According to DD-PBE0 on HSE06 geometries, S on N's site next to a vacancy of Ga in wurtzite GaN in P63mc (charge -1, spin 1/2, about C1 symmetry, nucleus: Ga with 4 N at 1.93 to 1.95 Å, 1.93 Å from the atom with the most spin) has a ⁶⁹Ga quadrupolar coupling constant CQ of 11.7 MHz and a Voronoi spin population of the atom of -0.005 electrons.
According to r2SCAN on HSE06 geometries, interstitial H adjacent to a substitutional Fe impurity at the Ga site (H_i–Fe_Ga) in monoclinic Ga2O3 (charge 0, spin 2, on the Ga site with 6 O at a mean 2.00 Å, about C1 symmetry, nucleus: Ga with 4 O at 1.81 to 1.86 Å, 3.38 Å from the atom with the most spin) has a ⁶⁹Ga quadrupolar coupling constant CQ of 16.5 MHz and a Voronoi spin population of the atom of 0.006 electrons.